## Cs$_{2}$Cd$_{2}$Po$_{2}$S in #12
HSE06 hybrid DFT results
computed lowest direct bandgap: 1.81 eV
computed band gap with SOC: 1.19 eV
computed direct band gap with SOC: 1.19 eV

## HfNb4Ir5 in P4/mmm
r2SCAN meta-GGA results
interband ε$_{2}$ averaged over 800–2500 nm: 17

## C23H22O5 in P1
r²SCAN+rVV10 results
energy separation between the two highest valence bands: 0.19 eV

## ThTc$_{2}$Si$_{2}$ in #139
r2SCAN meta-GGA results
interband contribution to ε$_{2}$ at 0.5 eV: 63
interband contribution to ε$_{2}$ at 0.75 eV: 38
interband contribution to ε$_{2}$ at 1 eV: 23
interband contribution to ε$_{2}$ at 1.25 eV: 18
interband contribution to ε$_{2}$ at 1.5 eV: 13
interband contribution to ε$_{2}$ at 2 eV: 12

## diammonium hexachloropalladate ((NH$_{4}$)$_{2}$PdCl$_{6}$) in #14
r²SCAN+rVV10 results
occupation n_3p per Cl atom: 5.4
mean energy of the filled chlorine 3p states measured from the valence band edge: -1.49 eV

## Ca$_{2}$RuZn$_{6}$ in #164
r2SCAN meta-GGA results
unscreened intraband plasma energy: 3.73 eV
lowest-energy plasmon: 12.13 eV
plasmonic figure of merit −ε′/ε″ at 633 nm: 0.42
fraction of incident sunlight absorbed by an opaque specimen: 34 %
visible transmittance T$_{vis}$ at a film thickness of 10 nm: 21 %
bandwidth of hyperbolic dispersion: 0.00 eV

## Sr$_{18}$Co$_{12}$O$_{35}$ in #1
r²SCAN+U shifted to the HSE06 gap results
long-wavelength refractive index: 2.10
high-frequency relative permittivity: 4.41
index of refraction n for 589 nm light: 2.23
long-wavelength Δn: 0.112
birefringence at 589 nm: 0.156
photon energy at which the direct absorption coefficient reaches 1 μm⁻¹: 2.72 eV

## Sc11Pd4Au9 in Cmmm
r2SCAN meta-GGA results
nearest-neighbour Sc–Pd distance: 2.71 Å
nearest-neighbour Pd–Au distance: 2.80 Å
nearest-neighbour Sc–Au distance: 2.87 Å

## Zr$_{4}$Co$_{3}$Zn in #25
r2SCAN meta-GGA results
average net Bader charge per Zr atom: 1.33 e
average net Bader charge per Co atom: -1.40 e
average net Bader charge per Zn atom: -1.11 e

## Y$_{2}$AgZn$_{2}$ in #12
r2SCAN meta-GGA results
R(450 nm): 46 %
R(550 nm): 56 %
R(633 nm): 62 %
R(650 nm): 64 %

## Mg2CoN2 in C2/m
r2SCAN meta-GGA results
valence-band separation E$_{v1}$ − E$_{v2}$ within the VBM spin channel: 0.00 eV

## LaAlBi$_{2}$ in #191
r²SCAN+rVV10 results
R(450 nm): 51 %
R(550 nm): 51 %
R(633 nm): 55 %
R(650 nm): 55 %

## Y$_{2}$MnCoSi$_{2}$ in #115
r2SCAN meta-GGA results
average Bader volume per Y atom: 16.9 Å^3
average Bader volume per Mn atom: 12.9 Å^3
average Bader volume per Co atom: 14.5 Å^3
average Bader volume per Si atom: 24.5 Å^3

## La$_{2}$Co$_{3}$Si in #166
r2SCAN meta-GGA results
zz component of the La electric-field-gradient tensor in its principal axis system: 13.8 ×10²¹ V/m²
EFG asymmetry parameter η at the La site: 0.05
magnitude of C$_{Q}$(La): 68.6 MHz
maximum lanthanum nuclear quadrupole resonance (NQR) frequency: 14.7 MHz
zz component of the Co electric-field-gradient tensor in its principal axis system: 3.91 ×10²¹ V/m²
EFG asymmetry parameter η at the Co site: 0.54

## Cs$_{3}$YF$_{7}$ in #8
r2SCAN meta-GGA results
m*$_{h}$,b: 2.6 m0
hole effective mass at 9 degrees from the direction perpendicular to the ab plane: 22 m0

## CsTl$_{2}$CdCl$_{5}$ in #140
r²SCAN+rVV10 results
mean energy of the filled cadmium 4d states measured from the valence band edge: -7.65 eV
occupation n_3p per Cl atom: 5.6
mean energy of the filled chlorine 3p states measured from the valence band edge: -1.93 eV

## Rb$_{3}$Pb$_{2}$PuS$_{6}$ in #12
r²SCAN+rVV10 results
cell volume per atom: 28.7 Å³ per atom

## Cs2GdYTe4 in P-3m1
r²SCAN+rVV10 results
effective mass of holes in the a–b plane: 0.48 m0

## CoRuP4 in P2/m
r2SCAN meta-GGA results
B$_{0}$: 185 GPa

## Zr$_{2}$AuAl$_{2}$ in #127
r2SCAN meta-GGA results
ρ × λ (worst axis): 74.8 ×10⁻¹⁶ Ω m²

## Ba$_{2}$Au$_{3}$Ga$_{4}$Sb in #115
r2SCAN meta-GGA results
occupation n_5p per Ba atom: 6.0
barium 5p band centre (filled states only, Fermi level at zero): -13.62 eV
occupation n_5d per Au atom: 9.6
gold 5d band centre (filled states only, Fermi level at zero): -4.86 eV
occupation n_4s per Ga atom: 1.5
gallium 4s band centre (filled states only, Fermi level at zero): -5.99 eV

## Sr$_{2}$La$_{6}$Cu$_{7}$FeO$_{20}$ in #6
r²SCAN+U results
occupation n_3d per Fe atom: 5.7
mean energy of the filled iron 3d states measured from the valence band edge: -5.93 eV
occupation n_2p per O atom: 5.0
mean energy of the filled oxygen 2p states measured from the valence band edge: -2.91 eV

## Y$_{5}$ZrIn$_{6}$ in #12
r2SCAN meta-GGA results
occupation n_5p per In atom: 2.2
indium 5p band centre (filled states only, Fermi level at zero): -2.27 eV

## La$_{2}$Pt$_{3}$ in #64
r2SCAN meta-GGA results
Re ε$_{r}$ at 633 nm wavelength: 5.7
ε$_{2}$ at 633 nm: 16

## sodium tetracyanidoborate (NaBC$_{4}$N$_{4}$) in #227
r2SCAN meta-GGA results
energy separation between the two highest valence bands: 0.00 eV

## Sc$_{2}$AuGa$_{2}$ in #127
r2SCAN meta-GGA results
remark: metallic, and in good metals electrons carry most of the heat
B/G: 1.60
longitudinal sound velocity: 4.96 km s⁻¹
shear-wave speed c$_{s}$: 2.89 km s⁻¹
Debye velocity: 3.21 km s⁻¹
Debye temperature θ$_{D}$: 361 K
κ$_{min}$: 0.85 W m⁻¹ K⁻¹

## InGa$_{4}$Bi in #216
r2SCAN meta-GGA results
R(450 nm): 90 %
R(550 nm): 91 %
R(633 nm): 91 %
R(650 nm): 91 %

## CeIrAl in #62
r2SCAN meta-GGA results
volume dependence of the magnetic moment, ∂ln m/∂ln V: 5.92
bulk modulus (K): 118 GPa

## Li₄O₆RhTi in #5
r2SCAN meta-GGA results
cell volume per atom: 8.8 Å³ per atom

## ScNb3Mn8 in Cm
r2SCAN meta-GGA results
zz component of the Sc electric-field-gradient tensor in its principal axis system: 0.77 ×10²¹ V/m²
EFG asymmetry parameter η at the Sc site: 0.91
magnitude of C$_{Q}$(Sc): 4.09 MHz
maximum scandium nuclear quadrupole resonance (NQR) frequency: 0.798 MHz

## NiPdGaAl in P4mm
r2SCAN meta-GGA results
formation energy per atom: -0.62 eV per atom

## NbNiCuIn in F-43m
r2SCAN meta-GGA results
occupation n_4d per Nb atom: 4.5
niobium 4d band centre (filled states only, Fermi level at zero): -2.92 eV
occupation n_3d per Ni atom: 8.8
nickel 3d band centre (filled states only, Fermi level at zero): -2.35 eV
occupation n_3d per Cu atom: 9.7
copper 3d band centre (filled states only, Fermi level at zero): -3.92 eV